| Formula | Symmetry | System | Functional | Result |
|---|---|---|---|---|
| Se₄TiZr | - | 2D sheet, -1.6% biaxial strain in its plane | GFN1-xTB (tight binding) | E_strain 3.077 meV atom⁻¹; average in-plane stress (tensile positive) -0.730 N/m |
| GeSi3 | Pmc21 | +6.75% shear strain between [001] and [100] | r2SCAN | E_strain 15.30 meV atom⁻¹; shear stress component 3.502 GPa |
| beta-silicon nitride | - | +0.75% uniaxial strain along [0001] | PET-OMAD-S+D3(BJ) (machine-learned potential) | E_strain 0.883 meV atom⁻¹; uniaxial stress (+ tensile, − compressive) 3.493 GPa |
| MgCd2ZnO4 | Pm | +0.8% biaxial strain in the (100) plane | MACE-MPA-0 (machine-learned potential) | E_strain 0.710 meV atom⁻¹; direction-averaged in-plane stress σ_ip (positive for tension) 0.971 GPa |
| Zn2SSe | R3m | -0.8% uniaxial strain along [0001] | SevenNet-0 (machine-learned potential) | E_strain 0.403 meV atom⁻¹; uniaxial stress (+ tensile, − compressive) -0.736 GPa |
| BaO₄RhSr | I4mm | +2.4% biaxial strain in the (001) plane, other dimensions held | PET-OMat-S (machine-learned potential) | E_strain 12.51 meV atom⁻¹; direction-averaged in-plane stress σ_ip (positive for tension) 5.213 GPa |
| AlGaP₂ | Pmn2₁ | -1.5% biaxial strain in the (001) plane | PBEsol | E_strain 4.049 meV atom⁻¹; direction-averaged in-plane stress σ_ip (positive for tension) -2.100 GPa |
| Hf₃O₈Zr | Amm2 | +3% uniaxial strain along [001], other dimensions held | MACE-MPA-0 (machine-learned potential) | E_strain 7.646 meV atom⁻¹; uniaxial stress (+ tensile, − compressive) 6.746 GPa |